Computed values

VCrAl (space group P3m1), (11-22) surface / r²SCAN / surface energy: 2.22 J/m2
Ba2AuAs (space group Fm-3m), (331) surface / r²SCAN / surface energy: 0.54 J/m2
OsNd2LiO6 (space group P2_1/c), (100) facet / r²SCAN / surface energy: 1.18 J/m2
BiInO2 (space group P63/mmc), (10-11) surface / r²SCAN+rVV10 / surface energy: 0.95 J/m2